formula & symmetry & system & method & remark & result \\
\hline
ZrPd6Si4 & P-6m2 & Cd substituting for Pd (11-fold site), 1 in 36 & PET-OMat-S (machine-learned potential) & - & substitution energy E_sub 1.97 eV \\
Ca4PrB3O10 & Cm, monoclinic & neutral B monovacancy (V(B)) (site 1 of 2), supercell of 36 atoms & DFT (r2SCAN) & doubtful & calculated largest gap near E_F 0.738 eV \\
Nb2VAu2 & I4/mmm & Ti substituting for V, 1 in 5 & HISS & - & N(E) within ~0.4 eV of E_F 0.509 states/eV per atom \\
WMoGe2Si2 & Amm2, orthorhombic & (010) face, film thickness 6.9 Å & DFT (r2SCAN) & - & mean nearest-neighbor separation 2.529 Å; vertical distance between the film's topmost and bottommost nuclei 5.010 Å; shortest interatomic distance 2.499 Å \\
E-phase TiNiSi & - & neutral Si antisite on the Ni site (Si(Ni)), supercell of 24 atoms & DFT (r2SCAN) & - & N(E) within ~0.4 eV of E_F 0.541 states/eV per atom \\
HfZr3NbN5 & Imm2 & - & DFT-PBEsol & - & enthalpy of formation -1.82 eV/atom \\
TiMo3Ga2C2 & P3m1, trigonal & - & hybrid DFT (HSE06) & - & N(E) within ~0.4 eV of E_F 0.342 states/eV per atom \\
AgInTeSe & I2_12_12_1, orthorhombic & - & SOGGA & - & calculated energy gap 0.00 eV \\